Calculated properties

crystal & space group & system & functional & remark & result \\
\hline
RhAl & Pm-3m & K migration by the vacancy mechanism, on Rh's site, paired with a vacancy of Rh & r2SCAN & not checked against measurements; an upper bound; activation energies built on it missed their lab check & migration barrier (in all three dimensions) 3.32 eV; top of the highest hop in which the guest moves (above the lowest guest-vacancy pair) 0.50 eV \\
diffusion of the interstitial C along the coincidence interface of Si-terminated CoSi2(111) with bcc Ta(110) & - & 5:8 interface supercell, azimuthal rotation 24.7°, misfit strain of 0.5% and -1.5% taken up by Ta & PBEsol & the same calculation in r2SCAN missed its lab check; an idealized interface; the defect probably lies lower away from the interface & migration barrier (along [-101]) 1.34 eV; migration barrier (along [1-21]) 1.34 eV \\
hexagonal tantalum diboride & P6/mmm & interstitial Cr (Crᵢ) diffusion & r2SCAN & not checked against measurements; the ideal crystal is unstable in this method & migration barrier (within the (001) plane) 2.38 eV; migration barrier (in all three dimensions) 2.99 eV; solution energy at the highest saddle (against bulk Cr) 9.21 eV; energy of the true interstitial above the lowest form, where it takes a host atom's site 1.70 eV; migration barrier as a true interstitial, never resting on a host atom's site 0.69 eV \\
diffusion of the pair of substitutional Al and a vacancy on Si sites along the coincidence interface of tetragonal MoSi2(110) with Ti-terminated TiN(111) & - & matched at 4:9 surface cells, rotated by 0.1°, TiN strained by 0.9% and 0.6% & RPBE & the same calculation in r2SCAN missed its lab check; an idealized interface & migration barrier (along [-111]) 1.90 eV; migration barrier (in the plane, perpendicular to [-111]) 1.90 eV; migration barrier in the easiest direction minus the bulk's 1.34 eV; migration barrier in the easiest direction minus the bulk's, plus the segregation energy 0.61 eV \\
cubic hafnium(IV) carbide & Fm3̄m & vacancy-mediated migration of Mn, on the Hf sublattice, in a pair with one Hf vacancy & r2SCAN & not checked against measurements; a lower path may be missing; activation energies built on it missed their lab check & migration barrier (in all three dimensions) 5.04 eV; top of the highest hop in which the guest moves (above the lowest guest-vacancy pair) 4.29 eV \\
hexagonal osmium & P6₃/mmc & vacancy-mediated migration of Bi, on the Os sublattice, in a pair with one Os vacancy & PBEsol on r2SCAN geometries & not checked against measurements & migration barrier (within the (001) plane) 3.59 eV; upper bound on the migration barrier (in all three dimensions) 3.72 eV; top of the highest hop in which the guest moves (above the lowest guest-vacancy pair) 0.91 eV; solute-vacancy binding energy (positive if they attract) 1.30 eV \\
hexagonal molybdenum monocarbide & P6̄m2 & vacancy-mediated migration of Na, on the Mo sublattice, in a pair with one Mo vacancy & PBEsol on r2SCAN geometries & not checked against measurements; activation energies built on it missed their lab check & migration barrier (within the (001) plane) 3.80 eV; upper bound on the migration barrier (in all three dimensions) 4.23 eV; top of the highest hop in which the guest moves (above the lowest guest-vacancy pair) 1.66 eV \\
ZrN & Fm-3m & Sb migration by the interstitial mechanism & r2SCAN & not checked against measurements & migration barrier (in all three dimensions) 3.26 eV; solution energy at the highest saddle (against bulk Sb) 15.16 eV; energy of the true interstitial above the lowest form, where it takes a host atom's site 3.08 eV; migration barrier as a true interstitial, never resting on a host atom's site 0.22 eV \\
Ti3SiC2 & P63/mmc & Bi migration by the vacancy mechanism, on Si's site, paired with a vacancy of Si & optB86b-vdW on r2SCAN geometries & not checked against measurements; activation energies built on it missed their lab check & migration barrier (within the (001) plane) 0.80 eV; top of the highest hop in which the guest moves (above the lowest guest-vacancy pair) 0.80 eV \\
diffusion of the pair of substitutional Sb and a vacancy on Si sites in bulk C11b WSi2 & - & - & RPBE & not checked against measurements & migration barrier 0.98 eV \\
trigonal ditantalum carbide & P3̄m1 & vacancy-mediated migration of Mg, on the Ta sublattice, in a pair with one Ta vacancy & PBEsol on r2SCAN geometries & not checked against measurements; activation energies built on it missed their lab check & migration barrier (within the (001) plane) 3.77 eV; upper bound on the migration barrier (in all three dimensions) 6.31 eV; top of the highest hop in which the guest moves (above the lowest guest-vacancy pair) 2.70 eV \\
cubic RuTi & Pm3̄m & vacancy-mediated migration of Ge, on the Ru sublattice, in a pair with one Ru vacancy & r2SCAN & not checked against measurements; an upper bound; activation energies built on it missed their lab check & migration barrier (in all three dimensions) 4.40 eV; top of the highest hop in which the guest moves (above the lowest guest-vacancy pair) 3.33 eV \\
diffusion of the pair of substitutional Cl and a vacancy on Si sites along the (101) twin boundary in C54 TiSi2 & - & axes labelled shortest to longest as a, b, c & r2SCAN & not checked against measurements & migration barrier (along [010]) 2.54 eV; migration barrier (along [-101]) 2.48 eV; migration barrier in the easiest direction minus the bulk's 1.32 eV; migration barrier in the easiest direction minus the bulk's, plus the segregation energy -0.12 eV \\
cubic cobalt disilicide & Fm3̄m & interstitial Zn (Znᵢ) diffusion & PBEsol on r2SCAN geometries & not checked against measurements & migration barrier (in all three dimensions) 2.79 eV; solution energy at the highest saddle (against bulk Zn) 4.22 eV \\
hexagonal niobium(III) nitride & P6̄m2 & vacancy-mediated migration of In, on the N sublattice, in a pair with one N vacancy & r2SCAN & not checked against measurements; activation energies built on it missed their lab check & migration barrier (within the (001) plane) 3.40 eV; upper bound on the migration barrier (in all three dimensions) 4.47 eV; top of the highest hop in which the guest moves (above the lowest guest-vacancy pair) 1.95 eV \\
Ta5N6 & P63/mcm & Zr migration by the interstitial mechanism & r2SCAN & not checked against measurements; the ideal crystal is unstable in this method; a lower path may be missing; may be a little too low, as the path may rely on the cell's periodic images & migration barrier (along [001]) 6.67 eV; upper bound on the migration barrier (in all three dimensions) 7.18 eV; solution energy at the highest saddle (against bulk Zr) 6.55 eV; migration barrier as a true interstitial, never resting on a host atom's site 15.23 eV \\